First-principles data

Within PBEsol+D3, ilmenite-type SnCdO3 (-0.5% biaxial strain in the (0001) plane) is found to have a hole conductivity effective mass (directional harmonic mean) of 2.179 m₀, an E(ε) − E(0) of 0.595 meV/atom and an average in-plane stress (tensile positive) of -1.456 GPa. ScGa2Al2N5 in R3m (at 5 GPa) was studied in DFT-LDA, where its hole conductivity effective mass (directional harmonic mean) equals 0.691 m₀. ordered W0.5Mo0.5Se0.75Te1.25 in P3m1, no. 156 (-0.8% biaxial strain in the (0001) plane) was studied in DFT-LDA, where its hole conductivity effective mass (directional harmonic mean) equals 0.739 m₀. Within AM05, SnNaP in P63mc, no. 186 (+3% biaxial strain in the (10-10) plane) (remark: doubtful) is found to have a hole conductivity effective mass (directional harmonic mean) of 0.476 m₀.